First-principles data

r²SCAN+rVV10 predicts that Cu2CrI6 (R3) has a net moment of 0.31 μB per atom.

DFT (PBEsol) gives GeSn6C (R3m) (at a pressure of 2 GPa) a density of states within about 0.2 eV of the Fermi level of 0.334 states/eV per atom.